Calculated properties

At the r2SCAN level, Pb_Sb in rhombohedral SnSb3 (R-3m) (sublattice concentration 1/24) shows a D(E) averaged from about 0.4 eV below to about 0.4 eV above E_F of 0.345 states/eV per atom.
At the EV93 level, monoclinic Mo4Co2NbTa2 (C2/m) shows a magnetic moment of 0.3 μ_B/atom.
According to DD-r2SCANH, a neutral N interstitial in InAl7N8 (Cm) (32-atom cell) (remark: doubtful) has a theoretical largest gap near E_F of 3.002 eV.
According to GAM, neutral Te_S (site 1 of 3) in monoclinic ordered ZnS0.6Te0.4 (Cm) (30-atom cell, chemical potentials of the pure elements) (remark: doubtful: it includes the strain energy of another functional's geometry) has an energy of formation of 1.1 eV.
At the HSE06+D3 level, Te_Se (site 3 of 3) in trigonal GaIn5Se3S3 (P3m1) (with 16.7% tellurium) shows a theoretical largest gap near E_F of 0.619 eV and a theoretical highest occupied to lowest unoccupied eigenvalue gap of 0.619 eV.
At the HSE06 level, the (001) perovskite barium hafnium sulfide surface (film thickness 6.9 Å) (remark: doubtful: the cells may differ in a second way, such as a distortion that only some of them made, so their differences needn't come from the stated change) shows a theoretical band-gap energy of 2.8 eV.
According to r2SCAN, tetragonal Pd9Ti2Y (P4/mmm) has a lattice parameter a of 3.961 Å and a length of lattice vector c of 11.87 Å.
According to HSE06, the (100) orthorhombic CuCsSe surface (Cmcm) (film thickness 8.2 Å) has an ionisation energy of 3.5 eV.
According to HSE06, the (110) tetragonal GaZn4Au surface (P4/mmm) (film thickness 7.3 Å) (remark: doubtful) has a workfunction of 4.4 eV.
According to HSE06, neutral V_Te (next to 2 Sn and 1 Zr) in orthorhombic SnZrTe4 (Imma) (calculated in a cell of 24 atoms) has a D(E) averaged from about 0.4 eV below to about 0.4 eV above E_F of 0.255 states/eV per atom.
At the Hartree-Fock level, N_O (site 8 of 8) in monoclinic ordered Mg0.25Zn0.75WO4 (P2) (sublattice concentration 1/32) shows a theoretical largest gap near E_F of 10.74 eV and a theoretical highest occupied to lowest unoccupied eigenvalue gap of 10.74 eV.
According to HSE06, LiReO3 (R3c) has a D(E) averaged from about 0.4 eV below to about 0.4 eV above E_F of 0.342 states/eV per atom.
According to PBEsol, a (101) slab of Al2CuSc3 (approximately 12 Å thick, {310} in cubic notation, with indium replacing the outermost aluminum) has a workfunction of 3.6 eV.
According to r2SCAN, neutral Mg_i in orthorhombic Zn2CdMg3O6 (C222) (24-atom cell, chemical potentials of the pure elements) has an energy of formation of 2.5 eV.
At the vdW-DF2 level, triclinic HgTl2CaF6 (P1) shows a theoretical largest gap near E_F of 3.276 eV and a theoretical highest occupied to lowest unoccupied eigenvalue gap of 3.276 eV.
At the rev-vdW-DF2 level, the (010) surface of Mg3PtPd (Cmcm) (15.9 Å film) shows a workfunction of 2.8 eV.